According to PBE, Mg2TiGeO6 in R3 has a hole effective mass (harmonic mean over directions) of 1.639 m₀.
According to r2SCAN, TaRuCoAl in P4mm has a formation energy from the elements of -0.5 eV/atom.
At the PBEsol level, Suzuki phase Li6MgF8 (-2% biaxial strain in the (110) plane) shows a calculated E_g^dir of 8.512 eV.
At the MACE-MPA-0 (machine-learned potential) level, zincblende aluminum phosphide in F-43m shows a Vickers hardness predicted by an empirical model of 6.701 GPa, a longitudinal sound velocity v_l (polycrystalline) of 8.163 km/s, a S-wave velocity of the polycrystalline material of 4.367 km/s and a Debye temperature from elastic wave velocities of 529.1 K. When it is measured, the Knoop hardness is 500 kgf/mm² (zincblende) and the Debye temperature is 687 K (300 K).
At the PBE level, W2As3 in C2/m (+1.6% uniaxial strain along [100]) shows a volume per atom of 18 Å³ per atom.
According to PET-MAD-S 1.6 (machine-learned potential), Zn7S4Se3 in R3m (R3m order with 29% unlike pairs) has a lowest zone-center optical phonon frequency (negative if imaginary) of 32.76 1/cm.
According to rigid-ion Morse (force field), BaSr2O3 in P-3m1 has a volume per atom of 18 Å³ per atom.
According to PBE, BaRbFe4As4 in Cmmm (spins alternating (001) planes) has a mass density of 6.037 g/cm^3 and an avg. NN distance r_NN of 2.566 angstrom.
At the LAK level, Ba2BiTaO6 in Pmm2 (on the lattice of Pb2BiTaO6) (remark: doubtful) shows a hole effective mass (harmonic mean over directions) of 1.134 m₀.
At the MACE-MPA-0 (machine-learned potential) level, Pb2ZrSnO6 in Pmm2 shows a volume per atom of 15 Å³ per atom.
According to PBEsol, NbV in Cmmm (-1.2% biaxial strain in the (010) plane) has a calculated bandgap of 0.0 eV.
At the GW (G₀W₀@PBE) level, perovskite-type RbNbO3 in Amm2 (-3% biaxial strain in the (001) plane) shows a calculated bandgap of 3.6 eV.
According to PET-MAD-S 1.6 (machine-learned potential), InGaAlN3 in Cm has a bulk modulus of 178 GPa.
At the r2SCAN level, VTiTaC3 in I4mm (+1.6% biaxial strain in the (001) plane, other dimensions held) shows a D(E) averaged from about 0.2 eV below to about 0.2 eV above E_F of 0.438 states/eV per atom.
According to PBEsol, HfZrN2 in P4/mmm has a formation energy from the elements of -2.0 eV/atom.
At the PBE level, PtNi3Ge2Si2 in Pm (-1% biaxial strain in the (001) plane) shows a calculated bandgap of 0.0 eV.
At the PBEsol level, NiCu5 in C2/m (+1% biaxial strain in the (001) plane) shows a volume per atom of 11 Å³ per atom.
At the PBE level, PrNbNi11 in Imm2 shows a lattice parameter a of 4.708 angstrom, a lattice constant b of 8.357 angstrom and a cell parameter along the c axis of 8.442 angstrom.
According to PBE, SrCaSn2O6 in P4/mmm has a lowest zone-center optical phonon frequency (negative if imaginary) of -202.7 1/cm.
At the HSE06 level, aluminum antimonide (AlSb) in I-4m2 shows a calculated bandgap of 0.0 eV. Experimentally, AlSb (F-43m) has a band gap of 1.65 eV (300 K).
According to HSE06@PBE, AlTaO4 in I41md (-1.5% biaxial strain in the (001) plane) has a calculated E_g^dir of 4.498 eV.
According to PBE+D3(BJ), PdBr2 in C2/c (+2.4% shear strain between [001] and [010]) has a lowest zone-center optical phonon frequency (negative if imaginary) of 30.27 1/cm.
At the PBE level, In3AlO6 in Cm shows a calculated bandgap of 1.2 eV.
At the PBE0@PBE level, K3S2O in P3 shows a calculated E_g^dir of 3.599 eV.
According to PBEsol, CdZnTe2 in P3m1 (+1.5% uniaxial strain along [11-20]) has an average transverse strain of -0.465 %.
At the PBEsol level, MgCdF4 in Cmmm (-1.5% biaxial strain in the (010) plane) shows an E_strained − E_unstrained of 5.421 meV per atom and a mean biaxial stress (tension positive) of -3.969 GPa.
According to PBE0@PBE, GeSi2N4 in P2_1/m has a calculated bandgap of 5.8 eV.
According to PET-OMat-S (machine-learned potential), ScHfMn4 in F-43m has a bulk modulus of 133 GPa.
At the SevenNet-0 (machine-learned potential) level, CdMg3S4 in Amm2 shows a formation energy from the elements of -1.2 eV/atom.
At the PBE level, Ba2SrTi3O9 in P3m1 shows an electron effective mass m* of 1.32 m₀.
According to PBE, ZrNbCN in P4/mmm has a volume per atom of 12 Å³ per atom.
At the PBE level, Hf2SnSiO8 in I-4m2 shows a lattice parameter a of 6.747 angstrom, a cell parameter along the c axis of 6.417 angstrom, a mass density of 7.183 g/cm^3, an avg. NN distance r_NN of 1.852 angstrom, a minimum first-shell coordination distance d_min of Si of 1.659 angstrom and a longest Si bond length in the first coordination shell of 1.659 angstrom.